DFT results

formula, symmetry, system, functional, result
SrAs4O6Br2, "I4/mmm, tetragonal", -, rVV10, lowest optical phonon at the zone centre (negative if imaginary) -211.3 cm⁻¹
In3Au2Sb5, "C2/m, monoclinic", -, TM, density of states within about 0.2 eV of the Fermi level 0.506 states/eV per atom
CaZn2O3, "Immm, orthorhombic", -, r2SCAN, volume 11.5 Å³ per atom
Sr3MoO6, C2/m, -1.5% uniaxial strain along [010], PBEsol, volume 14.5 Å³ per atom
La3Rh4Ge4, "Immm, orthorhombic", +3% (001) biaxial strain, PET-OMAD-S (machine-learned potential), "energy relative to the unstrained cell 12.49 meV/atom; mean in-plane stress, positive in tension 3.215 GPa"
HfTiGe, "P4/nmm, tetragonal", +3% (110) biaxial strain, r2SCAN, strain normal to the (110) plane -1.658 %
CrNi3, "I4/mmm, tetragonal", -, r2SCAN, net moment 0.07 μB per atom
BeHg3Se2Te2, "Pmm2, orthorhombic", -, PBEsol, calculated band gap 0.00 eV